{"compound": "low cristobalite (SiO₂)", "expt.": "SiO2 (phase not stated): band gap 9.0 eV (300 K)", "method": "r²SCAN", "theoretical VBM–CBM gap [eV]": 6.34}
{"compound": "rhombohedral Nb₃W₃PtAl", "space_group": "R3", "method": "r²SCAN", "theoretical VBM–CBM gap [eV]": 0.00}
{"compound": "Mo2Rh3", "space_group": "P-3m1", "method": "WC", "theoretical VBM–CBM gap [eV]": 0.00}
{"compound": "monoclinic Mg₂GeO₂Se₂", "space_group": "Cm", "system": "-4.5% uniaxial strain along [010], other dimensions held", "method": "HSE06@PBE", "theoretical VBM–CBM gap [eV]": 1.45}